With mBEEF, we obtain for hexagonal CuInTi (P6<sub>3</sub>/mmc, No. 194) a theoretical energy band gap of 0.00 eV.

With PBEsol, we obtain for monoclinic gallium vanadate (P2/c, No. 13) a theoretical energy band gap of 1.52 eV.